Within r2SCAN, Sc2WC2 [C2/c] is found to have a net transport spin polarization along the majority-spin direction of 0.00 %, a lowest Drude plasma frequency in any crystal direction of 2.79 eV, a highest Drude plasma frequency along any direction of 3.43 eV, an electron mean free path–resistivity product λρ_0 of 19.6 10⁻¹⁶ Ω m², a ρ0λ along the optimal transport axis of 15.7 10⁻¹⁶ Ω m² and a ρλ along the worst axis of 23.5 10⁻¹⁶ Ω m².

Within r²SCAN+rVV10, Pb4InTe5 [I4/mmm] is found to have a net transport spin polarization along the majority-spin direction of 0.00 %, a root mean square Fermi velocity of 6.85 10⁵ m/s, a lowest Drude plasma frequency in any crystal direction of 1.29 eV, an electron mean free path–resistivity product λρ_0 of 75.7 10⁻¹⁶ Ω m², a ρ0λ along the optimal transport axis of 57.6 10⁻¹⁶ Ω m² and a ρλ along the worst axis of 203.2 10⁻¹⁶ Ω m².

Pt2ZnGa2 [P-3m1] was studied in r²SCAN+rVV10, where its net transport spin polarization along the majority-spin direction equals 0.00 %, its root mean square Fermi velocity equals 10.00 10⁵ m/s, its lowest Drude plasma frequency in any crystal direction equals 5.80 eV, its electron mean free path–resistivity product λρ_0 equals 11.2 10⁻¹⁶ Ω m², its ρ0λ along the optimal transport axis equals 10.0 10⁻¹⁶ Ω m² and its ρλ along the worst axis equals 14.6 10⁻¹⁶ Ω m².

BaPdGe [P213] was studied in r2SCAN, where its net transport spin polarization along the majority-spin direction equals 0.00 %, its lowest Drude plasma frequency in any crystal direction equals 2.15 eV, its highest Drude plasma frequency along any direction equals 2.15 eV, its electron mean free path–resistivity product λρ_0 equals 49.3 10⁻¹⁶ Ω m², its ρ0λ along the optimal transport axis equals 49.3 10⁻¹⁶ Ω m² and its ρλ along the worst axis equals 49.3 10⁻¹⁶ Ω m².

Within r2SCAN, Mg2B [R-3m] is found to have a net transport spin polarization along the majority-spin direction of 0.00 %, a lowest Drude plasma frequency in any crystal direction of 5.11 eV, a highest Drude plasma frequency along any direction of 6.19 eV, an electron mean free path–resistivity product λρ_0 of 13.5 10⁻¹⁶ Ω m², a ρ0λ along the optimal transport axis of 12.4 10⁻¹⁶ Ω m² and a ρλ along the worst axis of 16.7 10⁻¹⁶ Ω m².

Within r2SCAN, Bi5O2S5 [C2/m] is found to have a net transport spin polarization along the majority-spin direction of 0.00 %, a lowest Drude plasma frequency in any crystal direction of 1.44 eV, a highest Drude plasma frequency along any direction of 2.05 eV, an electron mean free path–resistivity product λρ_0 of 60.9 10⁻¹⁶ Ω m², a ρ0λ along the optimal transport axis of 48.1 10⁻¹⁶ Ω m² and a ρλ along the worst axis of 77.7 10⁻¹⁶ Ω m².

Sc5Sb4Te [Immm] was studied in r²SCAN+rVV10, where its net transport spin polarization along the majority-spin direction equals 0.00 %, its root mean square Fermi velocity equals 5.94 10⁵ m/s, its lowest Drude plasma frequency in any crystal direction equals 2.79 eV, its electron mean free path–resistivity product λρ_0 equals 32.9 10⁻¹⁶ Ω m², its ρ0λ along the optimal transport axis equals 28.7 10⁻¹⁶ Ω m² and its ρλ along the worst axis equals 38.2 10⁻¹⁶ Ω m².

Within r2SCAN, LiSrCu [Pnma] is found to have a net transport spin polarization along the majority-spin direction of 0.00 %, a lowest Drude plasma frequency in any crystal direction of 3.33 eV, a highest Drude plasma frequency along any direction of 3.83 eV, an electron mean free path–resistivity product λρ_0 of 22.2 10⁻¹⁶ Ω m², a ρ0λ along the optimal transport axis of 19.1 10⁻¹⁶ Ω m² and a ρλ along the worst axis of 24.9 10⁻¹⁶ Ω m².

SrMg2Pd [Cmcm] was studied in r2SCAN, where its net transport spin polarization along the majority-spin direction equals 0.00 %, its lowest Drude plasma frequency in any crystal direction equals 3.17 eV, its highest Drude plasma frequency along any direction equals 5.50 eV, its electron mean free path–resistivity product λρ_0 equals 16.8 10⁻¹⁶ Ω m², its ρ0λ along the optimal transport axis equals 12.1 10⁻¹⁶ Ω m² and its ρλ along the worst axis equals 29.4 10⁻¹⁶ Ω m².

Within r2SCAN, ZnZr4N3 [P63/mmc] is found to have a net transport spin polarization along the majority-spin direction of 0.00 %, a lowest Drude plasma frequency in any crystal direction of 2.84 eV, a highest Drude plasma frequency along any direction of 3.36 eV, an electron mean free path–resistivity product λρ_0 of 18.1 10⁻¹⁶ Ω m², a ρ0λ along the optimal transport axis of 16.2 10⁻¹⁶ Ω m² and a ρλ along the worst axis of 23.8 10⁻¹⁶ Ω m².

Y4PdCd [F-43m] was studied in r2SCAN, where its net transport spin polarization along the majority-spin direction equals 0.00 %, its lowest Drude plasma frequency in any crystal direction equals 1.44 eV, its highest Drude plasma frequency along any direction equals 1.44 eV, its electron mean free path–resistivity product λρ_0 equals 40.2 10⁻¹⁶ Ω m², its ρ0λ along the optimal transport axis equals 40.2 10⁻¹⁶ Ω m² and its ρλ along the worst axis equals 40.2 10⁻¹⁶ Ω m².

ordered ScSe0.5S0.5 [R-3m] was studied in r2SCAN, where its net transport spin polarization along the majority-spin direction equals 0.00 %, its lowest Drude plasma frequency in any crystal direction equals 2.53 eV, its highest Drude plasma frequency along any direction equals 4.38 eV, its electron mean free path–resistivity product λρ_0 equals 17.3 10⁻¹⁶ Ω m², its ρ0λ along the optimal transport axis equals 13.9 10⁻¹⁶ Ω m² and its ρλ along the worst axis equals 34.5 10⁻¹⁶ Ω m².

Within r²SCAN+rVV10, Sc5As4Te [Immm] is found to have a net transport spin polarization along the majority-spin direction of 0.00 %, a root mean square Fermi velocity of 6.12 10⁵ m/s, a lowest Drude plasma frequency in any crystal direction of 2.48 eV, an electron mean free path–resistivity product λρ_0 of 32.3 10⁻¹⁶ Ω m², a ρ0λ along the optimal transport axis of 26.3 10⁻¹⁶ Ω m² and a ρλ along the worst axis of 47.6 10⁻¹⁶ Ω m².

cubic Laves phase HfNi2 was studied in r2SCAN, where its net transport spin polarization along the majority-spin direction equals 0.00 %, its lowest Drude plasma frequency in any crystal direction equals 3.12 eV, its highest Drude plasma frequency along any direction equals 3.12 eV, its electron mean free path–resistivity product λρ_0 equals 15.6 10⁻¹⁶ Ω m², its ρ0λ along the optimal transport axis equals 15.6 10⁻¹⁶ Ω m² and its ρλ along the worst axis equals 15.6 10⁻¹⁶ Ω m².

Within r2SCAN, Ba8Nb7O24 [P-3m1] is found to have a net transport spin polarization along the majority-spin direction of 0.00 %, a lowest Drude plasma frequency in any crystal direction of 0.04 eV, a highest Drude plasma frequency along any direction of 2.46 eV, an electron mean free path–resistivity product λρ_0 of 62.8 10⁻¹⁶ Ω m², a ρ0λ along the optimal transport axis of 41.9 10⁻¹⁶ Ω m² and a root mean square Fermi velocity of 4.88 10⁵ m/s.

Cs2HgInBr6 [Fm-3m] was studied in r²SCAN+rVV10, where its net transport spin polarization along the majority-spin direction equals 0.00 %, its root mean square Fermi velocity equals 8.86 10⁵ m/s, its lowest Drude plasma frequency in any crystal direction equals 2.63 eV, its electron mean free path–resistivity product λρ_0 equals 65.0 10⁻¹⁶ Ω m², its ρ0λ along the optimal transport axis equals 65.0 10⁻¹⁶ Ω m² and its ρλ along the worst axis equals 65.0 10⁻¹⁶ Ω m².